Simulation summary

formula & space group & system & theory & remark & result \\
\hline
the reaction Co(tmeda)Cl2(g) + 3 SiH3N(CH3)2(g) → CoSi2(s) + tmeda(g) + 3 CH3NCH2(g) + SiCl2(g) + 6 H2(g) & - & tmeda: tetramethylethylenediamine & ωB97M-V with measured sublimation enthalpies and rev-vdW-DF2's formation energy of the solid & this method missed its lab check & reaction enthalpy at 298 K 3.74 eV \\
zinc-blende SiC & - & Gd$_{C}$ & HSE & a less sure level; not checked against measurements; 4f levels left out & E(+3/+2) - E$_{VBM}$ 1.12 eV; E$_{CBM}$ - E(+3/+2) 1.11 eV \\
[Zn(C$_{2}$H$_{7}$O$_{7}$P$_{2}$)(H$_{2}$O)$_{4}$]⁺(aq) = [Zn(C$_{2}$H$_{6}$O$_{7}$P$_{2}$)(H$_{2}$O)$_{4}$](aq) + H⁺(aq) & - & ligand, in any protonation state: 1-hydroxyethane-1,1-diphosphonate & r2SCAN-D4/SMD//B3LYP-D4 with no outer waters and a literature proton hydration energy & the same calculation in ωB97M-V/SMD missed its lab check; the method's mean absolute error on like measurements is 4.0 log units & pK_a at 25 °C -0.8 \\
Cu & Fm-3m & Hf on Cu's site at the top of the slip by 1/2[1-10] on (110) & PBEsol on r2SCAN geometries & not checked against measurements; the reference site may not be converged & ΔE$_{seg}$ (site adjacent to the fault plane, nearest position, negative = segregation favored) -0.231 eV; ΔE$_{seg}$ (most favorable site near the fault, negative = segregation favored) -0.258 eV \\